Calculated properties

According to HSE06 on r2SCAN geometries, a Ga atom (with a share of the trapped electrons; neighbours O at 1.87, 1.92 and 1.98 Å; nearest metal Ga at 2.45 Å; 1.82 Å from the defect) at an O vacancy holding one H (charge -1; as H on metal; the missing O was bonded to 3 Ga; nearest metals Ga at 1.7 Å, Ga at 1.8 Å, Ga at 2.2 Å, Zn at 2.9 Å and Ga at 3.1 Å) in a-GaZnO (Ga:Zn = 2:1) (remark: such values missed their lab check; a learned potential made the glass; metals trap two of the electrons) has a ⁷¹Ga C_Q of 25.5 MHz and an electric field gradient asymmetry parameter of 0.76.